Simulation summary

According to r2SCAN-D4//ωB97X-D3(BJ), the gas-phase dissociative ionization e⁻ + PS → P + S⁺ + 2 e⁻ (remark: not checked against measurements) has a thermochemical threshold E$_{th}$(0 K) of 14.92 eV.
At the CCSD(T)//ωB97X-D3(BJ) level, the gas-phase dissociative electron attachment e⁻ + Hacnac → acnac⁻ + H (parent molecule: 4-methylamino-3-penten-2-one, acnac: the neutral radical of the 4-methylamino-3-penten-2-onato ligand) (remark: not checked against measurements) shows a thermochemical threshold E$_{th}$(0 K) of 1.70 eV.
At the r2SCAN-D4//ωB97X-D3(BJ) level, the electron-attachment-induced cleavage of vapor-phase LaCl$_{3}$(NH$_{3}$) into neutral LaCl$_{2}$(NH$_{3}$) and the atomic chlorine anion (remark: not checked against measurements) shows a thermochemical threshold E$_{th}$(0 K) of 1.92 eV.
At the CCSD(T)//ωB97X-D3(BJ) level, the dissociative attachment of a free electron to CH$_{3}$F (gas phase, products CH$_{3}$⁻ and F) (remark: not checked against measurements) shows a thermochemical threshold E$_{th}$(0 K) of 4.62 eV.
According to PBE0-D3(BJ)//ωB97X-D3(BJ), the gas-phase ion-pair formation e⁻ + InMe2(NHMe) → InMe(NHMe)⁺ + CH3⁻ + e⁻ (remark: not checked against measurements) has a thermochemical threshold E$_{th}$(0 K) of 8.83 eV.
At the PBE0-D3(BJ)//ωB97X-D3(BJ) level, the gas-phase dissociative electron attachment e⁻ + Sn(tBu)(NMe2) → Sn(NMe2)⁻ + tBu (remark: not checked against measurements) shows a thermochemical threshold E$_{th}$(0 K) of 1.06 eV.
According to B2GP-PLYP-D3(BJ)//ωB97X-D3(BJ), the electron-attachment-induced cleavage of vapor-phase CFClBr into neutral CFCl and the atomic bromine anion (remark: not checked against measurements) has a thermochemical threshold E$_{th}$(0 K) of -1.33 eV.
According to r2SCAN-D4//ωB97X-D3(BJ), gas-phase dissociative attachment (e + SiOCl(OH) → OH + SiOCl⁻) (remark: not checked against measurements) has a thermochemical threshold E$_{th}$(0 K) of 2.12 eV.
At the ωB97M-V//ωB97X-D3(BJ) level, the dissociative attachment of a free electron to CrOF$_{4}$ (gas phase, products CrF$_{4}$⁻ and O) (remark: not checked against measurements; far from the other functionals) shows a thermochemical threshold E$_{th}$(0 K) of -2.40 eV.
At the B2GP-PLYP-D3(BJ)//ωB97X-D3(BJ) level, the gas-phase dissociative electron attachment e⁻ + WO2(OMe)2 → WO(OMe)2 + O⁻ (remark: not checked against measurements) shows a thermochemical threshold E$_{th}$(0 K) of 5.69 eV.
At the r2SCAN-D4//ωB97X-D3(BJ) level, the gas-phase dissociative electron attachment e⁻ + RhFCl → RhCl + F⁻ (remark: not checked against measurements) shows a thermochemical threshold E$_{th}$(0 K) of 0.94 eV.
At the CCSD(T)//ωB97X-D3(BJ) level, the reaction Cr(CO)$_{3}$(g) + e⁻ → Cr(CO)$_{2}$(g) + CO⁺(g) + 2e⁻ (remark: not checked against measurements; a ground state's spin is unsure) shows a thermochemical threshold E$_{th}$(0 K) of 15.36 eV.
At the PBE0-D3(BJ)//ωB97X-D3(BJ) level, the gas-phase electron-impact dissociative ionization e + SnHF$_{2}$ → SnF$_{2}$⁺ + H + 2e (remark: not checked against measurements) shows a thermochemical threshold E$_{th}$(0 K) of 11.77 eV.
At the r2SCAN-D4//ωB97X-D3(BJ) level, the electron-attachment-induced cleavage of vapor-phase AsF$_{2}$ into neutral AsF and the atomic fluorine anion (remark: not checked against measurements) shows a thermochemical threshold E$_{th}$(0 K) of 1.31 eV.
According to ωB97M-V//ωB97X-D3(BJ), the gas-phase dissociative ionization e⁻ + PtI3 → PtI2 + I⁺ + 2 e⁻ (remark: not checked against measurements; includes a large, rough spin-orbit shift) has a thermochemical threshold E$_{th}$(0 K) of 11.49 eV.
At the PBE0-D3(BJ)//ωB97X-D3(BJ) level, the gas-phase dissociative electron attachment e⁻ + GaCpMe2 → GaCpMe⁻ (rearranged) + CH3 (remark: not checked against measurements) shows a thermochemical threshold E$_{th}$(0 K) of 1.49 eV.